VRh (space group Pmma)
functional: HSEsol
calculated band gap: 0.00 eV